Computed values

Nd2FeCrO6 (space group P4/mmm, no. 123) was studied in PBEsol, where its computed band-gap energy equals 0.00 eV.
C4H6N2Se3 (space group P21/c, no. 14) (on the lattice of C4H6N2S3) was studied in mBEEF, where its CBM effective mass equals 2.11 mₑ.
Within HSE06, MgCdZnPbS4 (space group I-4, no. 82) is found to have a volume per atom of 25.3 Å^3/atom.
Within TM, CdHfF6 (space group R-3, no. 148) (remark: doubtful: it includes the strain energy of another functional's geometry) is found to have a ΔEf of -3.23 eV/atom.
Within r²SCAN, MgLi2SiS4 (space group I-42m, no. 121) is found to have an energy at which optical absorption first reaches 10 per micrometre of 4.721 eV, a 589 nm reflectivity of 13.43 %, a real part of the complex refractive index at 589 nm of 2.157, an Im(ñ) at 589 nm of 0.000, a real part of the complex refractive index at 193 nm of 2.578 and an Im(ñ) at 193 nm of 1.284.
Sc3GaO (space group Pmmm, no. 47) was studied in BEEF-vdW (remark: doubtful: it includes the strain energy of another functional's geometry), where its energy per atom referenced to the Pm-3m structure equals 83.05 meV/atom.
Zr3O (space group P6322, no. 182) (+1% biaxial strain in the (0001) plane, other dimensions held) was studied in r²SCAN, where its density of electronic states g(E) within roughly 0.2 eV on either side of the Fermi level equals 0.647 states/eV per atom, its E(ε) − E(0) equals 3.486 meV/atom and its mean in-plane stress σ∥ (positive = tensile) equals 3.146 GPa.
Ga4NbSe8 (space group C2/m) was studied in SevenNet-0 (machine-learned potential), where its bulk modulus equals 35 GPa.
Within r²SCAN, Nb6W5Ni (space group Immm) is found to have a density of electronic states g(E) within roughly 0.4 eV on either side of the Fermi level of 0.717 states/eV per atom, a Voigt–Reuss–Hill shear modulus of 89.19 GPa, a VRH-averaged elastic modulus E of 237.2 GPa, a Hill-averaged Poisson ratio of 0.330, an isotropic aggregate VP of 5.218 km s⁻¹ and a polycrystalline transverse sound velocity of 2.631 km s⁻¹.
Within SG4, LaAuSTe (space group R-3m) (remark: doubtful: it includes the strain energy of another functional's geometry) is found to have a ΔEf of -1.19 eV/atom.
Within r²SCAN, CuInSbSe4 (space group Imma, no. 74) is found to have a density of electronic states g(E) within roughly 0.4 eV on either side of the Fermi level of 0.334 states/eV per atom, a Voigt–Reuss–Hill shear modulus of 22.65 GPa, a VRH-averaged elastic modulus E of 60.77 GPa, a Hill-averaged Poisson ratio of 0.341, an isotropic aggregate VP of 3.983 km s⁻¹ and a polycrystalline transverse sound velocity of 1.954 km s⁻¹.
Within PBEsol+D3, CaTi2O4-type magnesium aluminum oxide (remark: doubtful) is found to have a hole conductivity effective mass (directional harmonic mean) of 1.144 mₑ.
Within AM05+SOC, B2 PtAl (space group Pm-3m, no. 221) (remark: without LO-TO splitting) is found to have a highest-frequency Γ mode without LO–TO splitting of 234 cm⁻¹.
AgCu (space group P4/mmm) (+2% uniaxial strain along [100]) was studied in r²SCAN, where its volume per atom equals 14.5 Å^3/atom.
antiperovskite Sc3InN (space group Pm-3m, no. 221) was studied in r²SCAN, where its bulk modulus equals 113 GPa.
Within rVV10, Mo4ZrSTe9 (space group Cm, no. 8) is found to have a computed band-gap energy of 0.00 eV.
ScAgLiAl (space group F-43m, no. 216) was studied in BLYP, where its volume per atom equals 17.7 Å^3/atom.
La4Zr3ScBi2Sb2 (space group C2, no. 5) was studied in PBEsol, where its density of electronic states g(E) within roughly 0.4 eV on either side of the Fermi level equals 1.249 states/eV per atom.
Within PBEsol, MgZnO2 (space group Pm) is found to have an energy per atom referenced to the Pna21 structure of 1.09 meV/atom.
Within r²SCAN, MnSn (space group C2/m, no. 12) is found to have an isotropic aggregate VP of 3.767 km s⁻¹, a polycrystalline transverse sound velocity of 2.335 km s⁻¹ and a Debye temperature from elastic constants of 282.8 K.
Within HISS, VSn4S6Se4 (space group P3m1, no. 156) is found to have a computed band-gap energy of 0.00 eV.
Experimentally, SnS (orthorhombic, Pnma) has a hole mass of 0.95 m_e (density-of-states). Within mBJ, TlI-type tin(II) sulfide is found to have a hole conductivity effective mass (directional harmonic mean) of 0.165 mₑ.
Within PBEsol, Ga2BN3 (space group Imm2, no. 44) is found to have a hole conductivity effective mass (directional harmonic mean) of 0.486 mₑ.
niobium monosulfide (NbS) (space group P-6m2, no. 187) was studied in PBEsol+DMFT, where its maximum long-time d-shell magnetic moment in the paramagnetic phase equals 0.099 μB, its largest instantaneous d-shell moment m_inst equals 1.718 μB and its quasiparticle mass renormalization equals 1.122.